Calculated properties

When boron suboxide in R-3m is calculated with r2SCAN, the net magnetic moment is 0.0 μB/atom.
We ran r2SCAN on the (001) surface of chalcopyrite CdSnP2 in I-42d and found that its surface energy is 0.7 J/m2.
We ran r²SCAN+U on MgNi4O9 in P2/c and found that its formation energy is -0.9 eV/atom.
We ran r2SCAN on the (21-30) chromium monosulfide surface in P63/mmc and found that its work function is 4.6 eV.
We ran r2SCAN on Ga3MgTi5 in P63/mcm and found that its formation energy is -0.4 eV/atom.
When In5As3S3 in Cm is calculated with r²SCAN+rVV10, the shear modulus is 20 GPa and the Young's modulus is 51 GPa.
We ran r2SCAN on Ni2PPd in I-4 and found that its net magnetic moment is 0.0 μB/atom.
When Cu3TaTe4 in P-43m is calculated with r2SCAN, the net magnetic moment is 0.0 μB/atom.
We ran r2SCAN on Mg2O(SO4) in C2/m and found that its volume is 13 Å³/atom.
We ran r2SCAN on Fe5Ir7 in Cmmm and found that its gain of a spin spiral over the lowest collinear order is 0.0 meV per magnetic atom, its angle from collinear of the spiral's nearest spins that turn is 0.00 ° and its twist of the spin spiral is 0 ° per nm.
When the (001) MoSi2-type PdTi2 surface is calculated with r2SCAN, the work function is 4.2 eV.
We ran r2SCAN on Co2ScTi in Fm-3m and found that its net magnetic moment is 0.3 μB/atom.
Experiment gives In2S3 (β, tetragonal, spinel type, I41/amd) a smallest direct gap of 2.03 eV. When indium(III) sulfide in Imm2 is calculated with HSE06, the theoretical least direct gap is 1.89 eV.
We ran r²SCAN+U on CaO5V3 in P21/m and found that its largest atomic moment is 2.00 μB, its magnetisation is 0.00 T and its lead of parallel spins over the best other order is -109 meV per magnetic atom.
When Li2Mo3S4 in P1 is calculated with r²SCAN+rVV10, the formation energy is -1.1 eV/atom.
We ran PBEsol on the (0001) surface of Ca5Sb3 in P63/mcm and found that its work function is 2.4 eV.